With r²SCAN+D3(BJ)+SOC, we obtain for a nanosheet of ordered Hf₀.₆Zr₀.₄S₀.₈Se₁.₂ (space group Cm, No. 8) (1-layer slab) an orientationally averaged effective hole mass (harmonic average) of 0.208 mₑ.

Calculations on ordered Cs₀.₅Rb₀.₅MnBr₃ (space group P-6m2, No. 187) with HISS (remark: not the ground state) yield an orientationally averaged effective hole mass (harmonic average) of 1.005 mₑ, a highest Gamma-point phonon wavenumber of the calculated cell of 229.0 cm⁻¹, a maximum local spin moment of 4.688 μ_B and an energy of mixing ΔE_mix (reference states: CsMnBr₃ and RbMnBr₃, both in space group P63/mmc) of 0.723 meV/atom.

Calculations on a sheet of W2MoS4Te2 (space group Cm) (2 layers) with r²SCAN+D3(BJ) yield an orientationally averaged effective hole mass (harmonic average) of 1.806 mₑ.

With LDA, we obtain for Sn₃Sb₆Te₇Se₅ (space group P1, No. 1) (remark: doubtful: the gap is so narrow that the bands may be inverted) an orientationally averaged effective hole mass (harmonic average) of 0.235 mₑ.

Calculations on ordered Cs₀.₈₇₅Na₀.₁₂₅Te (space group Cm, No. 8) with GGA-PBEsol yield an orientationally averaged effective hole mass (harmonic average) of 0.574 mₑ and an energy of mixing ΔE_mix (reference states: NaTe and CsTe, both in space group Pbam) of 17.27 meV/atom.

With rev-vdW-DF2, we obtain for ordered SnGeSe₀.₅S₂.₅ (space group P2₁, No. 4) an orientationally averaged effective hole mass (harmonic average) of 0.800 mₑ and an energy of mixing ΔE_mix (reference states: SnGeSe₃ and SnGeS₃, both in space group P21/c) of 4.988 meV/atom.

With rVV10, we obtain for Sb₂SSeI₂ (space group Pm, No. 6) an orientationally averaged effective hole mass (harmonic average) of 1.632 mₑ.

Calculations on LaTaN2O (space group Pmc21) with GGA-PBEsol (remark: doubtful) yield an orientationally averaged effective hole mass (harmonic average) of 1.481 mₑ.

Calculations on TiSi₃O₈ (space group P3m1, No. 156) with HSE yield an orientationally averaged effective hole mass (harmonic average) of 1.422 mₑ.

Calculations on SnZrBr₆ (space group R-3, No. 148) with GGA-PBEsol yield an orientationally averaged effective hole mass (harmonic average) of 1.087 mₑ, a G_Hill of 10.48 GPa, an E_VRH of 26.12 GPa, a C11 of 29.46 GPa and a C12 of 6.88 GPa.

With HSE06+D3(BJ), we obtain for a nanosheet of CuS₂C₂O₆F₆ (space group P-1, No. 2) (1-layer slab) an orientationally averaged effective hole mass (harmonic average) of 1.969 mₑ and a maximum local spin moment of 0.825 μ_B.

Calculations on TiCl2 (space group Cm) with r²SCAN+D3(BJ) (remark: doubtful) yield an orientationally averaged effective hole mass (harmonic average) of 0.893 mₑ.

With mBEEF, we obtain for Tl2CSe3 (space group C2/c) (remark: doubtful) an orientationally averaged effective hole mass (harmonic average) of 1.104 mₑ.

With mBJ, we obtain for NaCu₃ZrTe₂S₂ (space group Cmm2, No. 35) an orientationally averaged effective hole mass (harmonic average) of 0.695 mₑ.

Calculations on Ba2AuP (space group Fm-3m) with r²SCAN+D3(BJ)-ATM+SOC yield an orientationally averaged effective hole mass (harmonic average) of 0.248 mₑ.

With GGA-PBEsol, we obtain for ordered SrS₀.₂Se₀.₈ (space group I4/mmm, No. 139) an orientationally averaged effective hole mass (harmonic average) of 0.425 mₑ, a G_Hill of 30.17 GPa, an E_VRH of 74.47 GPa, a C11 of 84.62 GPa and a C12 of 40.00 GPa.